DFT results

At the r2SCAN level, intermetallic Ca3Pd2 in R-3, #148 shows a mean on-site force constant Φii of Ca of 58 N/m and a mean on-site force constant Φii of Pd of 47 N/m.
According to r2SCAN, Hf in P63/mmc has a mean on-site force constant Φii of Hf of 104 N/m.
At the r2SCAN+rVV10 level, Ag2HgSnSe4 in Pmn21 shows a mean on-site force constant Φii of Ag of 51 N/m, a mean on-site force constant Φii of Hg of 62 N/m, a mean on-site force constant Φii of Sn of 180 N/m and a mean on-site force constant Φii of Se of 113 N/m.
At the r2SCAN level, strontium copper borate in I-42m, #121 shows a mean on-site force constant Φii of Sr of 100 N/m, a mean on-site force constant Φii of Cu of 254 N/m, a mean on-site force constant Φii of B of 625 N/m and a mean on-site force constant Φii of O of 331 N/m.
According to r2SCAN, CaZrGeO5 in P-1, #2 has a mean on-site force constant Φii of Ca of 108 N/m, a mean on-site force constant Φii of Zr of 360 N/m, a mean on-site force constant Φii of Ge of 584 N/m and a mean on-site force constant Φii of O of 231 N/m.
According to r2SCAN+rVV10, the scandium aluminum selenide ScAlSe3 in Pnma, #62 has a mean on-site force constant Φii of Sc of 128 N/m, a mean on-site force constant Φii of Al of 174 N/m and a mean on-site force constant Φii of Se of 124 N/m.
According to r2SCAN+rVV10, Ba2SnTe2S2 in P21/m has a mean on-site force constant Φii of Ba of 56 N/m, a mean on-site force constant Φii of Sn of 208 N/m, a mean on-site force constant Φii of Te of 69 N/m and a mean on-site force constant Φii of S of 104 N/m.
According to r2SCAN, Ba2Y2CuPtO8 in Pnma, #62 has a mean on-site force constant Φii of Ba of 94 N/m, a mean on-site force constant Φii of Y of 241 N/m, a mean on-site force constant Φii of Cu of 178 N/m, a mean on-site force constant Φii of Pt of 611 N/m and a mean on-site force constant Φii of O of 160 N/m.